Q: What does r2SCAN+rVV10 give for a Cl atom (in Cl3Zr; bonded to Zr, and to Zn of the surface) of reacted ZrCl4 (split into Cl3F2Zr (with F2 from the slab, on O and Zn) and Cl (on Zn)) on fluorinated wurtzite ZnO(10$\bar{1}$0) (F coverage 11.9 nm⁻²) (coverage 0.75 per nm²) (remark: the surface is metastable, as it has a lower form; other products may be lower)?
A: The chlorine–zirconium bond length is 2.66 Å, the bond length between adsorbate Cl and surface Zn is 2.33 Å and the height along the surface normal, measured from the adsorbate-free slab's topmost heavy atom is 0.5 Å.